DFT results

* CoPt$_{2}$NiSi$_{2}$ (R3m, no. 160), under 3 GPa: r2SCAN volume 14 Å³ per atom